orthorhombic VMo11 (001) surface (space group Immm), thickness t = 6.6 Å by PET-MAD-S 1.6 (machine-learned potential) → specific surface energy 2.99 J/m^2
CdHg4STe4 (space group Imm2), (100) surface, 6.8 Å film by PBEsol → specific surface energy 0.22 J/m^2
orthorhombic FeNi5 (010) surface (space group Cmmm), thickness t = 15.6 Å by r²SCAN (remark: doubtful: it includes the strain energy of another functional's geometry) → specific surface energy 2.50 J/m^2
cubic WMo (111) surface (space group Fd-3m), thickness t = 14.5 Å by r²SCAN+SOC → specific surface energy 3.71 J/m^2
orthorhombic Ag3BrI2 (010) surface (space group Imm2), thickness t = 13.5 Å by LDA (remark: doubtful: it includes the strain energy of another functional's geometry) → specific surface energy 0.13 J/m^2
hcp gold (11-20) surface, thickness t = 4.3 Å by HSE06 (remark: doubtful: it includes the strain energy of another functional's geometry) → specific surface energy 1.01 J/m^2 [measured: Au (fcc, Fm-3m): mean surface energy = 1.4 J/m²]
Mg4Pt2GaSi (space group P-6m2), (11-20) surface, 8.6 Å film by PBEsol → specific surface energy 1.23 J/m^2
orthorhombic LuAu3 (100) surface (space group Pmmn), thickness t = 4.9 Å by PBEsol → specific surface energy 1.05 J/m^2